[SG4] rock-salt scandium monoselenide, La_Sc center, 1 of 16 replaced: near-Fermi-level density of states (DOS, window half-width ≈ 0.4 eV) = 0.615 states/eV per atom
[DFT-HSE06] CuZr₂As₄ (space group P4̄m2, no. 115), neutral Zr_Cu center, 28 atoms per supercell: near-Fermi-level density of states (DOS, window half-width ≈ 0.4 eV) = 0.255 states/eV per atom
[WC] Ga₃Pt₄Y₂Si (space group C222, no. 21): near-Fermi-level density of states (DOS, window half-width ≈ 0.4 eV) = 0.447 states/eV per atom
[DFT-HSE06] ULi₂N₂ (space group P3̄m1, no. 164), C_N center, 1 of 18 replaced: near-Fermi-level density of states (DOS, window half-width ≈ 0.4 eV) = 0.063 states/eV per atom, spin polarization ratio near the Fermi energy = 99.70 %, total magnetization of the cell = 17 Bohr magnetons, maximum local spin moment = 1.575 Bohr magnetons
[r2SCAN+SOC] Sc3Co2Zn3 (space group P31m), In substituting for Zn, 1 in 9: near-Fermi-level density of states (DOS, window half-width ≈ 0.4 eV) = 0.774 states/eV per atom
[vdW-DF-C09] InTa₂Se₂S₂ (space group Cm, no. 8), neutral V_Se center, 35 atoms per supercell: near-Fermi-level density of states (DOS, window half-width ≈ 0.4 eV) = 0.437 states/eV per atom
[vdW-DF3-opt2] Ga₃NbZr₄ (space group I4/mcm, no. 140): near-Fermi-level density of states (DOS, window half-width ≈ 0.4 eV) = 0.987 states/eV per atom
[DFT-r2SCAN] TiScSi (space group P4/nmm, no. 129), vanadium incorporated on the titanium sublattice, 1 of 8 replaced: near-Fermi-level density of states (DOS, window half-width ≈ 0.4 eV) = 0.798 states/eV per atom
[TPSS] A15 tungsten, Lu_W center (12-fold site), 1 of 32 replaced: near-Fermi-level density of states (DOS, window half-width ≈ 0.4 eV) = 0.537 states/eV per atom
[DFT-PBEsol] Mg₁₅Sb (space group P6̄m2, no. 187): near-Fermi-level density of states (DOS, window half-width ≈ 0.4 eV) = 0.412 states/eV per atom
[DFT-r2SCAN] Rh₄ZrLa₂Sb₃ (space group P4̄m2, no. 115), neutral Sbᵢ center, 30 atoms per supercell: near-Fermi-level density of states (DOS, window half-width ≈ 0.4 eV) = 0.622 states/eV per atom
[r2SCAN+SOC] infinite-layer CuSrO₂, Ba_Sr center, 1 of 8 replaced: near-Fermi-level density of states (DOS, window half-width ≈ 0.4 eV) = 0.184 states/eV per atom
[WC] Fe₃CrSb₄ (space group P3̄m1, no. 164), Bi_Sb center (next to 3 Cr and 3 Fe), 1 of 16 replaced: near-Fermi-level density of states (DOS, window half-width ≈ 0.4 eV) = 1.145 states/eV per atom, spin polarization ratio near the Fermi energy = -45.32 %, total magnetization of the cell = 37.78 Bohr magnetons, maximum local spin moment = 3.278 Bohr magnetons
[DFT-HSE06] cubic Laves phase Co₂Nb, Si_Co center, 1 of 16 replaced: near-Fermi-level density of states (DOS, window half-width ≈ 0.4 eV) = 0.747 states/eV per atom
[r2SCAN+SOC] Rh₂MgSi (space group P4/mmm, no. 123), In_Mg center, 1 of 8 replaced: near-Fermi-level density of states (DOS, window half-width ≈ 0.4 eV) = 0.293 states/eV per atom
[DFT-HSE06] L12-ordered CuAu₃, Cr_Au center, 1 of 24 replaced: near-Fermi-level density of states (DOS, window half-width ≈ 0.4 eV) = 0.235 states/eV per atom, spin polarization ratio near the Fermi energy = -3.52 %, total magnetization of the cell = 4.217 Bohr magnetons, maximum local spin moment = 4.043 Bohr magnetons
[rev-vdW-DF2] ordered HfS₀.₅Se₁.₂₅Te₀.₂₅ (space group P3m1, no. 156), neutral V_S center (site 1 of 2), 48 atoms per supercell: near-Fermi-level density of states (DOS, window half-width ≈ 0.4 eV) = 0.246 states/eV per atom
[DFT-HSE06] PbO₂ (lead dioxide) (space group Pnma, no. 62), Co_Pb center, 1 of 8 replaced: near-Fermi-level density of states (DOS, window half-width ≈ 0.4 eV) = 0.015 states/eV per atom, total magnetization of the cell = 1 Bohr magnetons, maximum local spin moment = 0.968 Bohr magnetons
[DFT (LDA)] L12 Ni3Fe (space group Pm-3m), Na substituting for Ni, 1 in 24: near-Fermi-level density of states (DOS, window half-width ≈ 0.4 eV) = 1.013 states/eV per atom, spin polarization ratio near the Fermi energy = -56.15 %, total magnetization of the cell = 35.8 Bohr magnetons, maximum local spin moment = 2.789 Bohr magnetons
[vdW-DF3-opt1] InNi₂Sc (space group Fm3̄m, no. 225): near-Fermi-level density of states (DOS, window half-width ≈ 0.4 eV) = 0.663 states/eV per atom
[DFT-PBEsol] WTaGeSi₃ (space group P4mm, no. 99), neutral Si_Ge center, 24 atoms per supercell: near-Fermi-level density of states (DOS, window half-width ≈ 0.4 eV) = 0.238 states/eV per atom
[DFT-PBEsol] CuAl2O4 (space group I41/amd), Se substituting for Cu, 1 in 4: near-Fermi-level density of states (DOS, window half-width ≈ 0.4 eV) = 0.401 states/eV per atom, spin polarization ratio near the Fermi energy = -45.80 %, total magnetization of the cell = 1 Bohr magnetons, maximum local spin moment = 0.310 Bohr magnetons
[DFT-PBEsol] ordered Mo₀.₅W₀.₅Ti₂Al₃ (space group Cm, no. 8): near-Fermi-level density of states (DOS, window half-width ≈ 0.4 eV) = 0.750 states/eV per atom, enthalpy of mixing ΔH_mix from the Amm2 end members WTi₂Al₃ and MoTi₂Al₃ = -0.081 meV per atom
[DFT-HSE06] RuLaMg (space group P31m, no. 157), neutral V_Ru center (next to 6 La and 3 Mg), 27 atoms per supercell: near-Fermi-level density of states (DOS, window half-width ≈ 0.4 eV) = 0.445 states/eV per atom